With DFT (PBEsol), we obtain for skutterudite LaRu4P12 a density of states N(E) averaged over approximately E_F ± 0.4 eV of 0.206 states/eV per atom.
With DFT (PBEsol), we obtain for TiCo6Ge6 (P6/mmm, #191) (-2% biaxial strain in the (11-20) plane) a density of states N(E) averaged over approximately E_F ± 0.4 eV of 0.753 states/eV per atom, an energy relative to the unstrained structure of 14.51 meV per atom and an average in-plane stress (σ_xx + σ_yy)/2 (tensile > 0) of -9.294 GPa.
Calculations on MnTe (Fm-3m) (no spin) with DFT-LDA yield a density of states N(E) averaged over approximately E_F ± 0.4 eV of 2.628 states/eV per atom.
With revPBE, we obtain for NbTi3O8 (P63mc) (remark: doubtful) a density of states N(E) averaged over approximately E_F ± 0.4 eV of 0.331 states/eV per atom.
Calculations on VSnSe4 (P2/m, #10) (-3% uniaxial strain along [010]) with rVV10 yield a density of states N(E) averaged over approximately E_F ± 0.4 eV of 0.549 states/eV per atom, a maximum local spin moment of 0.917 μ_B and a uniaxial tensile stress (negative in compression) of -2.141 GPa.
With DFT (r2SCAN), we obtain for Ta2Al3C4 (P63/mmc) (+1% uniaxial strain along [1-100]) a density of states N(E) averaged over approximately E_F ± 0.4 eV of 0.131 states/eV per atom, an energy relative to the unstrained structure of 1.315 meV per atom and a uniaxial tensile stress (negative in compression) of 3.688 GPa.
With DFT (PBE), we obtain for Nb5N6 (P63/mcm) (+2% biaxial strain in the (11-20) plane) (remark: doubtful) a density of states N(E) averaged over approximately E_F ± 0.4 eV of 0.297 states/eV per atom.
Calculations on TaMo2ReS8 (P3m1, #156) with PBE+D3(BJ) yield a density of states N(E) averaged over approximately E_F ± 0.4 eV of 0.368 states/eV per atom, a spin polarisation of the electronic states near the Fermi level of 9.92 % and a maximum local spin moment of 0.355 μ_B.
Calculations on Ti5NbN6 (P-3m1, #164) with TPSS yield a density of states N(E) averaged over approximately E_F ± 0.4 eV of 0.423 states/eV per atom.
Calculations on CuNb2MoCo8 (P-4m2, #115) (on the lattice of TiNb2MoCo8) with rev-vdW-DF2 yield a density of states N(E) averaged over approximately E_F ± 0.4 eV of 1.522 states/eV per atom, a spin polarisation of the electronic states near the Fermi level of -24.76 % and a maximum local spin moment of 0.820 μ_B.
Calculations on LiCo2S2O2 (Cm) (+2.4% biaxial strain in the (001) plane) with DFT-LDA (remark: doubtful) yield a density of states N(E) averaged over approximately E_F ± 0.4 eV of 0.554 states/eV per atom.
Calculations on WMoN2 (P3m1) (+1% biaxial strain in the (0001) plane) with DFT (r2SCAN) yield a density of states N(E) averaged over approximately E_F ± 0.4 eV of 0.367 states/eV per atom, an energy relative to the unstrained structure of 4.590 meV per atom and an average in-plane stress (σ_xx + σ_yy)/2 (tensile > 0) of 7.389 GPa.
With DFT-LDA, we obtain for WRe2SnTe8 (Pm, #6) a density of states N(E) averaged over approximately E_F ± 0.4 eV of 0.632 states/eV per atom.
Calculations on NbTi2MoS8 (P-6m2, #187) (-1.6% uniaxial strain along [11-20]) with PBE+D3(BJ) yield a density of states N(E) averaged over approximately E_F ± 0.4 eV of 0.395 states/eV per atom, an energy relative to the unstrained structure of 2.518 meV per atom and a uniaxial tensile stress (negative in compression) of -2.680 GPa.
Calculations on Mg2HgIn2Bi (Pm, #6) with DFT-LDA yield a density of states N(E) averaged over approximately E_F ± 0.4 eV of 0.389 states/eV per atom.
Calculations on W3TiS4Te4 (Pm, #6) with DFT (r2SCAN) yield a density of states N(E) averaged over approximately E_F ± 0.4 eV of 0.416 states/eV per atom.
With DFT (r2SCAN), we obtain for HfTiRu2O8 (P2/m, #10) (-1.2% uniaxial strain along [100]) (remark: doubtful: the average over energy may be far from the value at the Fermi level itself, and can even change the other way) a density of states N(E) averaged over approximately E_F ± 0.4 eV of 0.625 states/eV per atom.
With DFT-LDA, we obtain for SRO (C2/m, #12) a density of states N(E) averaged over approximately E_F ± 0.4 eV of 0.615 states/eV per atom.
With DFT-LDA, we obtain for NiAg11Sn3Sb (Pm, #6) (-1% biaxial strain in the (100) plane) a density of states N(E) averaged over approximately E_F ± 0.4 eV of 0.320 states/eV per atom.
With DFT (PBEsol), we obtain for Co3Ni4Si4 (P3m1, #156) (on the lattice of Co3Ni4Ge4) a density of states N(E) averaged over approximately E_F ± 0.4 eV of 0.844 states/eV per atom.
With DFT (PBEsol), we obtain for CrTiNbN3 (P-3m1, #164) a density of states N(E) averaged over approximately E_F ± 0.4 eV of 0.462 states/eV per atom, a spin polarisation of the electronic states near the Fermi level of 1.65 % and a maximum local spin moment of 2.058 μ_B.
Calculations on Sn2Si4CGe5 (Cm, #8) with MS2 yield a density of states N(E) averaged over approximately E_F ± 0.4 eV of 0.101 states/eV per atom.
Calculations on AuCuAl4 (Cccm, #66) (+2.4% uniaxial strain along [100], other dimensions held) with DFT (PBE) yield a density of states N(E) averaged over approximately E_F ± 0.4 eV of 0.363 states/eV per atom, an energy relative to the unstrained structure of 4.400 meV per atom and a uniaxial tensile stress (negative in compression) of 3.273 GPa.
Calculations on Nb2WVO8 (C2/m, #12) with revPBE (remark: not the ground state) yield a density of states N(E) averaged over approximately E_F ± 0.4 eV of 0.537 states/eV per atom, a spin polarisation of the electronic states near the Fermi level of 11.26 % and a maximum local spin moment of 1.854 μ_B.